DFT results

[r²SCAN+U+rVV10 and HSE06] triclinic NiV₂F₁₂ (P1̄): position of the strongest infrared absorption band = 589 1/cm, absolute infrared intensity of the most intense band = 1150 km/mol, infrared intensity sum = 6217 km/mol, highest polar longitudinal optical phonon frequency = 824 1/cm
[r²SCAN+U and HSE06] monoclinic Sr₂CoRuO₆ (C2/m): position of the strongest infrared absorption band = 587 1/cm, absolute infrared intensity of the most intense band = 3766 km/mol, infrared intensity sum = 17184 km/mol, highest polar longitudinal optical phonon frequency = 814 1/cm
[r2SCAN] magnesite (MgCO₃) (R3̄c): position of the strongest infrared absorption band = 1439 1/cm, absolute infrared intensity of the most intense band = 2510 km/mol, infrared intensity sum = 3600 km/mol, highest polar longitudinal optical phonon frequency = 1606 1/cm
[r²SCAN+U and HSE06] monoclinic NiSn₃(PO₄)₄ (Pm): position of the strongest infrared absorption band = 1065 1/cm, absolute infrared intensity of the most intense band = 2124 km/mol, infrared intensity sum = 18250 km/mol, highest polar longitudinal optical phonon frequency = 1280 1/cm
[r2SCAN] rhombohedral CuInAl₄S₈ (R3m): position of the strongest infrared absorption band = 375 1/cm, absolute infrared intensity of the most intense band = 2377 km/mol, infrared intensity sum = 7740 km/mol, highest polar longitudinal optical phonon frequency = 459 1/cm
[r2SCAN] orthorhombic YNbRh₂Bi₂ (Pmn2₁): position of the strongest infrared absorption band = 195 1/cm, absolute infrared intensity of the most intense band = 347 km/mol, infrared intensity sum = 1792 km/mol, highest polar longitudinal optical phonon frequency = 248 1/cm
[r2SCAN] Ti2NiRuSb2 (I-42d): position of the strongest infrared absorption band = 244 1/cm, absolute infrared intensity of the most intense band = 1745 km/mol, infrared intensity sum = 3522 km/mol, highest polar longitudinal optical phonon frequency = 294 1/cm
[r2SCAN] alpha-cristobalite AlPO₄: position of the strongest infrared absorption band = 1111 1/cm, absolute infrared intensity of the most intense band = 1046 km/mol, infrared intensity sum = 4412 km/mol, highest polar longitudinal optical phonon frequency = 1259 1/cm
[r2SCAN] x-Ca₂SiO₄: position of the strongest infrared absorption band = 901 1/cm, absolute infrared intensity of the most intense band = 585 km/mol, infrared intensity sum = 4322 km/mol, highest polar longitudinal optical phonon frequency = 1021 1/cm
[r²SCAN+U and HSE06] monoclinic Fe₃Al₂Si₃O₁₂ (Cc): position of the strongest infrared absorption band = 876 1/cm, absolute infrared intensity of the most intense band = 1185 km/mol, infrared intensity sum = 14743 km/mol, highest polar longitudinal optical phonon frequency = 1041 1/cm
[r2SCAN] triclinic BaSrBiSbO₆ (P1̄): position of the strongest infrared absorption band = 313 1/cm, absolute infrared intensity of the most intense band = 888 km/mol, infrared intensity sum = 10318 km/mol, highest polar longitudinal optical phonon frequency = 659 1/cm
[r²SCAN+rVV10 and r²SCAN] orthorhombic Ba₂GeTe₄ (Ama2): position of the strongest infrared absorption band = 128 1/cm, absolute infrared intensity of the most intense band = 167 km/mol, infrared intensity sum = 904 km/mol, highest polar longitudinal optical phonon frequency = 229 1/cm